compound, system, theory, remark, E_ads of the reactant (negative if bound) [eV], energy of reaction (infinitely separated reactants to product) [eV]
amorphous SiO2 with a surface F coverage of 4.1 nm⁻², "etch step (*O)2SiF2 + HF(g) → (*O)SiF3 + *OH (HF breaking the Si-O back bond; once the site has reacted with 1 HF), cleavage of the 1.60 Å bond of the Si initially coordinated by F at 1.56 and 1.57 Å and O at 1.60 and 1.60 Å, cell area 1.45 nm²", HSE06-D3(BJ)//r2SCAN+rVV10 with a CCSD(T) cluster correction, "not checked against measurements; one patch of a glass that a learned potential made; one site of one small amorphous model; the surface is metastable, as it has a lower form", -0.31, -0.34